Compound & Symmetry & System & Theory & Remark & Result \\
\hline
intermetallic YGa & Cmcm & - & HSE06 & - & lowest optical phonon frequency at Γ (imaginary shown as negative) 97.49 1/cm \\
Li₅NCl₂ & Immm & on the lattice of Li5NBr2 & M08-SO & - & calculated lowest direct band-gap energy E_dir 4.940 eV \\
intermetallic V₃Ag & Cmmm & - & vdW-DF-cx & - & formation energy from the elements 0.13 eV/atom \\
ordered Ga₀.₅Al₀.₅As₀.₇₅Sb₀.₂₅ & C2 & - & PBEsol & - & calculated lowest direct band-gap energy E_dir 0.747 eV \\
Cs3K2AgSb2 & R-3m & -4.5% biaxial strain in the (0001) plane, other dimensions held & r2SCAN & - & lowest optical phonon frequency at Γ (imaginary shown as negative) 43.20 1/cm \\
intermetallic Hf₂WNi & P4/mmm & - & r2SCAN & - & formation energy from the elements -0.14 eV/atom \\
intermetallic ScPt₂In & P4/mmm & - & r2SCAN & - & density 12.94 g/cc; average nearest-neighbour interatomic distance 2.853 Å; lattice constant a 3.456 Å; unit-cell edge length c 5.911 Å; ⟨d_NN⟩ (In site, 10-fold coordination) 2.880 Å \\
YbAgRuSi2 & F222 & - & optB88-vdW & doubtful: it includes the strain energy of another functional's geometry & ΔE_mix vs. I4/mmm YbRu₂Si₂ and I4/mmm YbAg₂Si₂ 123.8 meV per atom \\
magnesium cadmium zinc telluride (MgCdZnTe₃) & P2 & - & r2SCAN & - & mean atomic volume 29.1 Å^3/atom \\
RbLuTe2 & P63/mmc & - & r2SCAN & - & directionally averaged lattice thermal conductivity κ_L at room temperature 2.260 W/mK; κ_lat ⊥ c at room temperature 2.720 W/mK; c-axis κ_lat at room temperature 1.340 W/mK; lattice thermal conductivity (κ_xx + κ_yy + κ_zz)/3 at room temperature with one isotope per element 2.284 W/mK \\
potassium thallium lead bromide (KTlPb₂Br₆) & R3 & - & B3PW91 & - & calculated lowest direct band-gap energy E_dir 3.572 eV \\
zinc indium aluminum sulfide (ZnInAlS₄) & I-4 & - & r2SCAN & without LO-TO splitting & highest-frequency Γ mode without LO–TO splitting 440 1/cm \\